DFT results

ordered In0.875Al0.125Sb (F-43m), Li interstitial defect
functional: a hydrogen-like model (on r2SCAN+rVV10's band mass)
remark: a hydrogen-like estimate
position of the defect's donor level below E_CBM: 0.00 eV
ionisation energy of the defect's deepest level with respect to the closer band edge: 0.00 eV